crystal & case & method & remark & result \\
\hline
Te-substituted AlP (F-43m, P-site dopant fraction 6.25%, dopant concentration 1.5×10²¹ cm⁻³) & neutral dopants in a periodic supercell, undoped r2SCAN lattice parameters, without SOC & TASK on r2SCAN geometries & the same calculation in HSE06 missed its lab check & optical effective mass (undoped host with as many electrons in rigid bands) 0.439 m_e; unscreened plasma energy (undoped host with as many electrons in rigid bands) 2.19 eV \\
InAlP2 (P-4m2) with 6.25% of the P sites occupied by S (1.4×10²¹ cm⁻³) & ordered alloy, neutral dopants in a periodic supercell, undoped r2SCAN lattice parameters, without SOC & LAK on r2SCAN geometries & the same calculation in HSE06 missed its lab check; the sampled k-points may miss some valleys & optical effective mass (undoped host with as many electrons in jellium) 0.490 m_e; unscreened plasma energy (undoped host with as many electrons in jellium) 1.96 eV \\
cubic BN (F-43m) doped with Be on 6.25% of the B sites (5.3×10²¹ cm⁻³) & neutral dopants in a periodic supercell, undoped r2SCAN lattice parameters, without SOC & TASK on r2SCAN geometries & the same calculation in HSE06 missed its lab check & optical effective mass (undoped host with as many holes in rigid bands) 0.723 m_e; unscreened plasma energy (undoped host with as many holes in rigid bands) 3.18 eV \\
tin-doped AlP (F-43m) with a dopant concentration of 7.6×10²⁰ atoms/cm³ (3.12% of the aluminum replaced) & neutral dopants in a periodic supercell, undoped r2SCAN lattice parameters, without SOC & r2SCAN meta-GGA & the same calculation in HSE06 missed its lab check & optical effective mass (undoped host with as many electrons in rigid bands) 0.422 m_e; unscreened plasma energy (undoped host with as many electrons in rigid bands) 1.58 eV \\